* La6In2Ga (P-62m): DFT (r2SCAN) shear modulus 14.1 GPa, Young's modulus 38.0 GPa, Poisson ratio 0.34, density 6.27 g/cm³, hydrostatic bulk modulus 40.8 GPa, universal anisotropy index 0.25
* cubic Y4Ir7Si6 (yttrium iridium silicide) (Im-3m): DFT (r2SCAN) formation energy -1.09 eV/atom
* rhombohedral BaZrAs2 (barium zirconium arsenide) (R-3m): r2SCAN+rVV10 band centre from the Fermi level (filled shells, As 4p) -2.19 eV
* LiScIn2Br6 (P21/c): r2SCAN+rVV10 mean Bader basin volume (Li) 3.9 Å³, mean Bader basin volume (Sc) 10.3 Å³, mean Bader basin volume (In) 29.8 Å³, mean Bader basin volume (Br) 35.4 Å³
* rhombohedral Ba2Mg6ZnGa intermetallic (R-3m): DFT (r2SCAN) field gradient Vzz (Ga) -0.47 ×10²¹ V/m², field gradient's asymmetry (Ga) 0.00, quadrupole coupling size (Ga) 1.96 MHz, highest NQR line (Ga) 0.981 MHz
* monoclinic C4H8Cl4NOP (P21/c): r2SCAN+rVV10 nearest neighbours (C–H) 1.09 Å, nearest neighbours (C–N) 1.47 Å, nearest neighbours (P–O) 1.47 Å, nearest neighbours (C–Cl) 1.79 Å, nearest neighbours (P–Cl) 2.03 Å
* monoclinic Rb2EuGaSi4O12 (C2/c): DFT (r2SCAN) electrons per atom (filled shells, Ga 4s) 0.5, band centre from the valence band top (filled shells, Ga 4s) -6.96 eV, electrons per atom (filled shells, Ga 4p) 0.8, band centre from the valence band top (filled shells, Ga 4p) -4.49 eV, electrons per atom (filled shells, Si 3p) 0.9, band centre from the valence band top (filled shells, Si 3p) -4.80 eV
* triclinic CaBi6V4O20 (calcium bismuth vanadium oxide) (P-1): DFT (r2SCAN) field gradient Vzz (Ca) 2.77 ×10²¹ V/m², field gradient's asymmetry (Ca) 0.94, quadrupole coupling size (Ca) 2.73 MHz, highest NQR line (Ca) 0.530 MHz
* Ra5HO4 (C2/m): DFT (r2SCAN) mean Bader basin volume (Ra) 30.4 Å³, mean Bader basin volume (O) 17.7 Å³, mean Bader basin volume (H) 13.9 Å³
* hexagonal YbCuBi intermetallic (P63/mmc): DFT (r2SCAN) field gradient Vzz (Cu) 4.20 ×10²¹ V/m², field gradient's asymmetry (Cu) 0.00, quadrupole coupling size (Cu) 22.3 MHz, highest NQR line (Cu) 11.2 MHz, field gradient Vzz (Bi) -19.4 ×10²¹ V/m², field gradient's asymmetry (Bi) 0.00
* cubic LaMgCd2 intermetallic (Fm-3m): DFT (r2SCAN) absorption of a small sphere in water (400 to 700 nm) 18 μm²/μm³, absorption of a small sphere in water (700 to 1350 nm) 3.9 μm²/μm³
* tetragonal Ba2Pt3AgSi4 (barium platinum silver silicide) (P-4m2): DFT (r2SCAN) absorption of a small sphere in water (400 to 700 nm) 29 μm²/μm³, absorption of a small sphere in water (700 to 1350 nm) 5.8 μm²/μm³